{"formula": "HfWTeS₃", "sg": "No. 8", "xc": "HSE06", "theoretical bandgap energy [eV]": 0.0}
{"formula": "Al₂Ga₃P₄Sb(112̄0) surface", "sg": "No. 160", "case": "3.9 Å thick film", "xc": "HSE06", "theoretical bandgap energy [eV]": 2.5}
{"formula": "zinc-blende beryllium selenide", "measured": "band gap = 4.2 eV", "xc": "LDA", "theoretical bandgap energy [eV]": 2.4}
{"formula": "Rb₃As₂(110) surface", "sg": "No. 15", "case": "18.9 Å thick film", "xc": "PBEsol", "theoretical bandgap energy [eV]": 0.0}
{"formula": "Ni3C", "sg": "P6322", "case": "(11-20) surface, 11.3 Å film", "xc": "HSE06", "theoretical bandgap energy [eV]": 0.0}
{"formula": "Sc3Rh2In3", "sg": "P-62m", "case": "(10-10) surface, 19.2 Å film", "xc": "HSE06", "theoretical bandgap energy [eV]": 0.0}
{"formula": "AlInS₃", "sg": "No. 36", "xc": "PBEsol+D3(BJ)", "theoretical bandgap energy [eV]": 1.9}
{"formula": "Ga₂InAlO₆", "sg": "No. 144", "xc": "r2SCAN", "theoretical bandgap energy [eV]": 3.0}
{"formula": "cubic cadmium peroxide", "xc": "HSE06", "theoretical bandgap energy [eV]": 3.1}
{"formula": "CdHg2Se3", "sg": "Cc", "xc": "mBEEF", "theoretical bandgap energy [eV]": 0.0}
{"formula": "FeSi₂ (iron disilicide)", "sg": "No. 123", "measured": "FeSi2 (orthorhombic β, Cmce): band gap = 0.85 eV (298 K, direct)", "xc": "OFR2", "theoretical bandgap energy [eV]": 0.0}
{"formula": "ordered GeSe₀.₅Te₀.₅", "sg": "No. 160", "case": "two-dimensional (2D) nanosheet, 3-layer", "xc": "LDA+SOC", "theoretical bandgap energy [eV]": 0.0}
{"formula": "Cu3Ge", "sg": "I4/mmm", "case": "(100) surface, 14.7 Å film", "xc": "HISS", "theoretical bandgap energy [eV]": 0.0}
{"formula": "Ca2PtP", "sg": "Amm2", "case": "(010) surface, 4.3 Å film", "xc": "HISS", "theoretical bandgap energy [eV]": 0.0}
{"formula": "Co₃Si₂", "sg": "No. 12", "xc": "r2SCAN-L", "theoretical bandgap energy [eV]": 0.0}
{"formula": "MoSi₂ (moly disilicide)", "sg": "No. 62", "case": "(001) slab, 16.7 Å thick film", "xc": "HSE06", "theoretical bandgap energy [eV]": 0.0}
{"formula": "InPd₇Ge₂(100) surface", "sg": "No. 139", "case": "8.0 Å thick film", "xc": "HSE06", "theoretical bandgap energy [eV]": 0.0}
{"formula": "Sc₄PbBa₂O₉", "sg": "No. 166", "xc": "B1WC", "theoretical bandgap energy [eV]": 4.2}
{"formula": "IrSiTe", "sg": "P21/c", "case": "(010) surface, 12.5 Å film", "xc": "HSE06", "theoretical bandgap energy [eV]": 0.6}
{"formula": "PdPt₃Hf₂", "sg": "No. 99", "xc": "HSE06", "theoretical bandgap energy [eV]": 0.0}
{"formula": "MnSbS₂Cl(010) surface", "sg": "No. 62", "case": "5.7 Å thick film", "xc": "sX-LDA", "remark": "not the ground state", "theoretical bandgap energy [eV]": 1.5}
{"formula": "NiIrScMg(110) surface", "sg": "No. 216", "case": "4.4 Å thick film", "xc": "HSE06", "theoretical bandgap energy [eV]": 0.0}
{"formula": "FeTiSi(010) surface", "sg": "No. 62", "case": "3.9 Å thick film", "xc": "PBEsol", "theoretical bandgap energy [eV]": 0.0}
{"formula": "Ir₄Sc₂Mg₂B(101) surface", "sg": "No. 139", "case": "4.7 Å thick film", "xc": "HSE12s", "theoretical bandgap energy [eV]": 0.0}